One impact of a neutral 5 eV Cl atom on rearranged form of amorphous SiO2 with F (incident along the normal, aimed at a point 0.1 Å from the highest Si atom, on a line that passes 0.89 Å from F 0.8 Å above the top and 0.10 Å from Si 0.4 Å below the top, slab at 0 K) was studied in r2SCAN molecular dynamics (remark: one trajectory, not a mean; a learned potential made the glass), where its maximum depth d_max of Cl below the topmost host atom (negative above it) equals -1.33 Å, its minimum projectile–F distance along the trajectory equals 1.85 Å, its minimum projectile–O distance along the trajectory equals 2.15 Å, its minimum projectile–Si distance along the trajectory equals 2.11 Å, its maximum O recoil energy in the slab equals 0.40 eV and its maximum Si recoil energy in the slab equals 0.87 eV.